crystal, space group, method, result
Se3S5, P1, rev-vdW-DF2, calculated density 3.200 g/cm3; average nearest-neighbour interatomic distance 2.102 Å; unit-cell parameter a 5.258 Å; unit-cell edge length b 6.754 Å; c 6.786 Å; mean bond length at the Se site for 2-fold coordination 2.268 Å
SnAu6Ag2, Immm, DFT (r2SCAN), calculated density 15.46 g/cm3; average nearest-neighbour interatomic distance 2.896 Å; mean bond length at the Ag site for 12-fold coordination 2.935 Å; mean bond length at the Au site for 12-fold coordination 2.948 Å
In4Au2Cu2AgPd3, P3m1, DFT (r2SCAN), calculated density 11.47 g/cm3; average nearest-neighbour interatomic distance 2.713 Å; unit-cell parameter a 4.562 Å; c 11.30 Å; mean bond length at the Cu site for 14-fold coordination 2.969 Å; mean bond length at the Au site for 14-fold coordination 2.984 Å
RuCo3Zr4Si4, P-1, DFT (r2SCAN), calculated density 6.946 g/cm3; average nearest-neighbour interatomic distance 2.451 Å; unit-cell parameter a 5.186 Å; unit-cell edge length b 6.327 Å; c 6.327 Å; mean bond length at the Co site for 6-fold coordination 2.430 Å